Computed values

tetragonal Y3Au2Zn (P4/mmm)
functional: DFT (r2SCAN)
ΔHf: -0.75 eV atom⁻¹

monoclinic Tl3Sm2HoTe6 (C2/m)
functional: r2SCAN+rVV10
ΔHf: -1.24 eV atom⁻¹